Calculated properties

[WC] Zn₃CdS₂Se₂ (space group P3m1), -3.6% isotropic strain within the (0001) plane: hole effective mass mh* harmonically averaged over directions = 0.284 m₀, strain energy Es = 23.23 meV per atom, half-trace of the in-plane stress tensor (compression negative) = -4.782 GPa
[r2SCAN meta-GGA] SnCdGe₂O₇ (space group C2), -0.8% isotropic strain within the (001) plane: hole effective mass mh* harmonically averaged over directions = 2.282 m₀, strain energy Es = 1.011 meV per atom, half-trace of the in-plane stress tensor (compression negative) = -1.343 GPa